Calculated properties

tetragonal Ga2Pt (#140) / r2SCAN / density ρ: 11.26 g/cm^3 / cohesive energy: 4.25 eV per atom / DOS at the Fermi level: 0.37 per eV per atom
tetragonal NbF4 (#139), temperature: 300 / Boltzmann equation in r2SCAN+rVV10 (remark: without scattering by spins) / ⟨κ_latt⟩ at 300 K (r2SCAN, plus dispersion for layers and chains): 4.40 W/(m K) / minimum over directions of the lattice thermal conductivity κl at 300 K from r2SCAN Boltzmann transport: 1.79 W/(m K) / κL,max/κL,min at 300 K (r2SCAN, BTE): 3.17
(310)-oriented cubic ZnSc3C surface (#221) / r2SCAN / E_vac − EF: 3.2 eV
tetragonal ordered Mg0.25Zn0.75S (#121) / r2SCAN+rVV10 / G: 30 GPa / tensile modulus: 79 GPa
MgZr2N3 (P-3m1) / r2SCAN+rVV10 / cell volume per atom: 12 A^3/atom
monoclinic SrB2O4 (#5) / r2SCAN / density ρ: 3.35 g/cm^3 / cohesive energy: 6.53 eV per atom
rhombohedral Nb3ScO6 (#155) / HSE06 / computed Eg^dir: 2.13 eV / computed band gap in the presence of spin-orbit coupling: 1.73 eV / density ρ: 5.87 g/cm^3 / formation energy with respect to competing phases: 18 meV/atom
(12-32)-oriented rhombohedral Zn3Rh8Si5 surface (#146) / r2SCAN / specific surface energy: 1.7 J m-2
(21-30)-oriented hexagonal W5B4C3 surface (#187) / r2SCAN / specific surface energy: 4.0 J m-2
tetragonal Ga6AuY (#123), element: Y / a learned potential, harmonic, on a structure that the potential relaxed and DFT didn't / lowest Γ-point optical phonon frequency from a machine-learned potential (negative if imaginary): 14 1/cm / highest Γ-point phonon frequency without LO-TO splitting (machine-learning potential): 270 1/cm / phonon ω_min over cell-doubling q (ML potential, < 0 if imaginary): -7 1/cm / phonon ω_max (MLIP): 276 1/cm
tetragonal TaTiFeO6 (#102) / r2SCAN+U / computed Eg^dir: 2.44 eV
orthorhombic ScSbTe3 (#62) / PBEsol, with HSE06's band energies / p-type Seebeck coefficient magnitude predicted by that model for 10¹⁸ carriers/cm³: 430 μV K⁻¹ / HSE06 valence-band density-of-states mass: 0.98 m_0
(101)-oriented orthorhombic Ni3Ho2Si5 surface (#72), no spin / r2SCAN / E_vac − EF: 4.2 eV
monoclinic WTa2Ti2N6 (#12) / PBEsol / magnetic moment: 0.0 μ_B/atom
Nd2BiO2 (I4/mmm) / r2SCAN / smallest principal value of ħω_p: 0.22 eV / ωp,mid/ωp,max (principal values): 1 / flat-surface absorptance averaged over the solar spectrum: 49 % / light transmittance τv of a layer of thickness 10 nm under daylight illumination: 94 % / quasi-static Q_LSPR (−ε1/ε2) at 633 nm: 0.00 / reflectivity at 633 nm: 57 %
trigonal YLi3Sb2 (#164) / r2SCAN+rVV10 / cell volume per atom: 21 A^3/atom